Computed values

rhombohedral RbLaSTe in R3m, #160 | PBEsol | elastic constant C13 20.55 GPa | elastic constant C33 49.93 GPa | elastic constant C44 19.13 GPa | Poisson's ratio (Hill average) 0.263 | longitudinal speed of sound in a polycrystal 3.523 km/s | transverse speed of sound in a polycrystal 1.998 km/s
tetragonal LiCuSc2Se4 in I-42m, #121 | PET-OMat-S (machine-learned potential) (remark: without LO-TO splitting) | highest zone-center phonon 301 cm-1
orthorhombic ZrCuPdAu in Pmmm, #47 | MACE-MPA-0 (machine-learned potential) (remark: doubtful: it relaxed to a cell whose proportions differ from the given one's by over 8%) | volume 16.9 Å³/atom
La6Zn4AlSn in I4/mmm | r2SCAN | density of states within about 0.4 eV of the Fermi level 0.805 states/eV per atom